Computed values

Calculations on SrAl2Si2(10-11) (P-3m1, trigonal) (9.8 Å thick film) with PET-OMAD-S (machine-learned potential) yield a γ_surf of 1.0 J/m².